First-principles data

tetragonal PV (space group I4<sub>1</sub>md, #109), lattice parameters set to WP values by DFT-PBEsol => lowest zone-centre optic mode frequency (negative when imaginary) 204.3 cm⁻¹
1T-HfTe2 (space group P-3m1), at 1.5 GPa by HSE06+D3(BJ) => lowest zone-centre optic mode frequency (negative when imaginary) 111.2 cm⁻¹
Ta2MoN3 (space group R32), +1% uniaxial strain along [0001] by DFT-r2SCAN => lowest zone-centre optic mode frequency (negative when imaginary) 193.4 cm⁻¹
W2Co3Al (space group Cmmm), -1.2% biaxial strain in the (001) plane by PET-OMat-S (machine-learned potential) => lowest zone-centre optic mode frequency (negative when imaginary) 49.37 cm⁻¹
rhombohedral BiCa<sub>2</sub>O<sub>6</sub>Sc (space group R3, #146), +2.25% shear deformation between [0001] and [11-20] by DFT-r2SCAN => lowest zone-centre optic mode frequency (negative when imaginary) 169.5 cm⁻¹, average ε<sub>∞</sub> 4.401, static refractive index n(0) averaged over directions 2.098
YPt5Al2 (space group I4/mmm) by PET-OMat-S (machine-learned potential) => lowest zone-centre optic mode frequency (negative when imaginary) 71.72 cm⁻¹
wurtzite OZn, uniaxial strain ∥ [1-100]: +1% by optB88-vdW => lowest zone-centre optic mode frequency (negative when imaginary) 93.90 cm⁻¹
cubic Li<sub>2</sub>YZr (space group Fm-3m, #225) by SevenNet-l3i5 (machine-learned potential) => lowest zone-centre optic mode frequency (negative when imaginary) 139.8 cm⁻¹
orthorhombic Se<sub>2</sub>Si (space group C222<sub>1</sub>, #20) by DFT-PBEsol => lowest zone-centre optic mode frequency (negative when imaginary) -33.79 cm⁻¹, average ε<sub>∞</sub> 6.955, static refractive index n(0) averaged over directions 2.637
Sn2GeSi9 (space group P3m1), -1.2% uniaxial strain along [0001] by SevenNet-l3i5 (machine-learned potential) => lowest zone-centre optic mode frequency (negative when imaginary) 37.38 cm⁻¹
tetragonal CuNbRu (space group I4mm, #107) by PET-MAD-S 1.6 (machine-learned potential) => lowest zone-centre optic mode frequency (negative when imaginary) 176.3 cm⁻¹
rhombohedral BaSSeSr (space group R3m, #160) by DFT-PBEsol => lowest zone-centre optic mode frequency (negative when imaginary) 85.57 cm⁻¹, average κ<sub>L</sub> at room temperature 4.388 W/mK, κ<sub>lat</sub> ⊥ c at room temperature 4.433 W/mK, lattice thermal conductivity in the c direction at room temperature 4.299 W/mK, average lattice thermal conductivity of the isotopically pure crystal at room temperature 4.442 W/mK
tetragonal CaO<sub>4</sub>Ru (space group I4<sub>1</sub>/a, #88), under biaxial strain of -1% in the (001) plane by MACE-MPA-0 (machine-learned potential) => lowest zone-centre optic mode frequency (negative when imaginary) 68.19 cm⁻¹
Nb2TiSiC4 (space group P3m1), +2.4% uniaxial strain along [11-20] by DFT-PBEsol => lowest zone-centre optic mode frequency (negative when imaginary) 96.79 cm⁻¹
tetragonal CaIn<sub>2</sub>Se<sub>4</sub> (space group I422, #97) by DFT-PBEsol => lowest zone-centre optic mode frequency (negative when imaginary) 34.05 cm⁻¹, average ε<sub>∞</sub> 8.182, static refractive index n(0) averaged over directions 2.860, birefringence (n<sub>e</sub> − n<sub>o</sub>) 0.473
rhombohedral AlAs<sub>6</sub>In<sub>6</sub>P (space group R3m, #160) by PET-MAD-S 1.6 (machine-learned potential) => lowest zone-centre optic mode frequency (negative when imaginary) 25.68 cm⁻¹, average κ<sub>L</sub> at room temperature 15.15 W/mK, κ<sub>lat</sub> ⊥ c at room temperature 16.50 W/mK, lattice thermal conductivity in the c direction at room temperature 12.46 W/mK, average lattice thermal conductivity of the isotopically pure crystal at room temperature 15.17 W/mK
Ruddlesden-Popper Ba2SnO4 (space group I4/mmm), -1.6% biaxial strain in the (001) plane by DFT-r2SCAN => lowest zone-centre optic mode frequency (negative when imaginary) 94.82 cm⁻¹, average ε<sub>∞</sub> 3.983, static refractive index n(0) averaged over directions 1.996, birefringence (n<sub>e</sub> − n<sub>o</sub>) 0.024
monoclinic Se<sub>4</sub>WZr (space group P2/m, #10), lattice parameters set to ZrTiSe<sub>4</sub> values by r²SCAN+rVV10 => lowest zone-centre optic mode frequency (negative when imaginary) 42.08 cm⁻¹
rhombohedral LaLiSTe (space group R-3m, #166), under biaxial strain of -0.75% in the (10-10) plane by HSE12s => lowest zone-centre optic mode frequency (negative when imaginary) 53.53 cm⁻¹
chalcopyrite GeMgP<sub>2</sub>, uniaxial [001] strain of +2.4%, laterally clamped by r²SCAN+D3(BJ) => lowest zone-centre optic mode frequency (negative when imaginary) 115.2 cm⁻¹, average ε<sub>∞</sub> 8.428, static refractive index n(0) averaged over directions 2.903
tetragonal As<sub>2</sub>BaPdZn (space group I-4m2, #119) by SevenNet-l3i5 (machine-learned potential) => lowest zone-centre optic mode frequency (negative when imaginary) -39.81 cm⁻¹
Ti2TaAl3 (space group Pmmm) by MACE-MPA-0 (machine-learned potential) => lowest zone-centre optic mode frequency (negative when imaginary) 67.02 cm⁻¹
orthorhombic GeNiTi (space group Pnma, #62), uniaxial [010] strain of +2%, laterally clamped by DFT-r2SCAN => lowest zone-centre optic mode frequency (negative when imaginary) 103.5 cm⁻¹
monoclinic CoLa<sub>2</sub>NiRh<sub>2</sub> (space group C2/m, #12), uniaxial [010] strain of +1.6%, laterally clamped by DFT-r2SCAN => lowest zone-centre optic mode frequency (negative when imaginary) 81.90 cm⁻¹